Calculated properties

compound	system	theory	remark	result
amorphous HfO2 surface bearing 6.7 OH groups per nm²	trimethylindium adsorbed, 1.19 nm² surface unit cell	transition-state theory on rev-vdW-DF2//r2SCAN+rVV10	not checked against measurements; one patch of a glass that a learned potential made	activation energy of non-dissociative desorption at 250 °C (Arrhenius) 0.85 eV; log10 of the rate coefficient for molecular desorption in s⁻¹ at 150 °C 8.1; log10 of the rate coefficient for molecular desorption in s⁻¹ at 250 °C 10.1; log10 of the rate coefficient for molecular desorption in s⁻¹ at 350 °C 11.4; log10 of the rate coefficient for molecular desorption in s⁻¹ at 450 °C 12.3
OH/NH-covered β-Si3N4(0001), with 6.0 OH nm⁻² and 6.0 NH nm⁻²	3-hexyne adsorbed, 1.50 nm² surface unit cell	transition-state theory on optB88-vdW//r2SCAN+rVV10	not checked against measurements; the slab has a lower form	activation energy of non-dissociative desorption at 250 °C (Arrhenius) 0.64 eV; log10 of the rate coefficient for molecular desorption in s⁻¹ at 150 °C 9.2; log10 of the rate coefficient for molecular desorption in s⁻¹ at 250 °C 10.7; log10 of the rate coefficient for molecular desorption in s⁻¹ at 350 °C 11.7; log10 of the rate coefficient for molecular desorption in s⁻¹ at 450 °C 12.4
amorphous SiO2 surface bearing 4.1 OH groups per nm²	dimethylbis(methylcyclopentadienyl)hafnium adsorbed on a full inhibitor layer of bis(dimethylamino)dimethylsilane (bound by SiMe2(NMe2)2 + H* → SiC4H12N* + C2H7N; 2.1 per nm²), 1.45 nm² surface unit cell	transition-state theory on rev-vdW-DF2//r2SCAN+rVV10	not checked against measurements; one patch of a glass that a learned potential made; the slab has a lower form; with estimated vibrations	activation energy of non-dissociative desorption at 250 °C (Arrhenius) 0.71 eV; log10 of the rate coefficient for molecular desorption in s⁻¹ at 150 °C 9.9; log10 of the rate coefficient for molecular desorption in s⁻¹ at 250 °C 11.5; log10 of the rate coefficient for molecular desorption in s⁻¹ at 350 °C 12.6
clean W(110)	(tert-butylimido)tris(dimethylamido)tantalum adsorbed, 1.13 nm² surface unit cell	transition-state theory on optB88-vdW//r2SCAN+rVV10	not checked against measurements	activation energy of non-dissociative desorption at 250 °C (Arrhenius) 3.99 eV; log10 of the rate coefficient for molecular desorption in s⁻¹ at 150 °C -23.6; log10 of the rate coefficient for molecular desorption in s⁻¹ at 250 °C -14.5; log10 of the rate coefficient for molecular desorption in s⁻¹ at 350 °C -8.3; log10 of the rate coefficient for molecular desorption in s⁻¹ at 450 °C -3.9
amorphous Al2O3 surface bearing 7.2 OH groups per nm²	MoO2Cl2 adsorbed on a full inhibitor layer of butylamine (bound by BuNH2 + OH* → C4H10N* + H2O; 3.6 per nm²), less one molecule per cell,, 1.11 nm² surface unit cell	transition-state theory on r2SCAN+rVV10	not checked against measurements; one patch of a glass that a learned potential made; the slab has a lower form; with estimated vibrations	activation energy of non-dissociative desorption at 400 °C (Arrhenius) 1.35 eV; log10 of the attempt frequency for molecular desorption in s⁻¹ at 400 °C 17.9; log10 of the rate coefficient for molecular desorption in s⁻¹ at 250 °C 4.9; log10 of the rate coefficient for molecular desorption in s⁻¹ at 400 °C 7.8; log10 of the rate coefficient for molecular desorption in s⁻¹ at 550 °C 9.7
clean Ru(0001)	MoO2Cl2 adsorbed on a full inhibitor layer of 3-hexyne (bound by hexyne → C6H9* + ½ H2; 3.2 per nm²), 1.57 nm² surface unit cell	transition-state theory on r2SCAN+rVV10	not checked against measurements; with estimated vibrations	activation energy of non-dissociative desorption at 400 °C (Arrhenius) 0.54 eV; log10 of the attempt frequency for molecular desorption in s⁻¹ at 400 °C 16.4; log10 of the rate coefficient for molecular desorption in s⁻¹ at 250 °C 11.2; log10 of the rate coefficient for molecular desorption in s⁻¹ at 400 °C 12.4; log10 of the rate coefficient for molecular desorption in s⁻¹ at 550 °C 13.1